Computed values

compound; space group; system; theory; remark; vacuum work function [eV]
Nb2RhAu2; Immm; (110) surface, 9.3 Å film; DFT-HSE06; -; 4.82
CrAl4; -; (101) film, about 12 Å thick ({215} on the underlying tetragonal axes), with In for the outermost Al; DFT-r2SCAN; doubtful; 4.36
NiZn₂Al₆(101̄0) surface; P6̄2m; 17.9 Å thick; DFT-PBEsol; -; 4.49
WCo2Ni; -; (100) film, about 9 Å thick ({110} on the underlying tetragonal axes); DFT-r2SCAN; -; 4.81
Fe₄Ge(110) surface; I4/m; 4.4 Å thick; DFT-r2SCAN; -; 4.17
BaIr₄In₆(100) surface; I4̄2m; 10.5 Å thick; r2SCAN+SOC; -; 4.08
Sc2Zr3Ni2; C2/m; (001) surface, 15.0 Å film; HISS; -; 3.23
platinum (Pt); -; (101̄0)-oriented film, roughly 10 Å in thickness, outermost Pt sites occupied by Ir; DFT (LDA); -; 5.96